With r²SCAN+rVV10, we obtain for Pnnm FeAs2(010) on Fdd2 Ba3P4(010), fit 3 a work of separation of 0.980 J/m^2, a shortest interfacial contact distance of 2.31 angstrom and an interfacial dipole energy of 2.36 eV.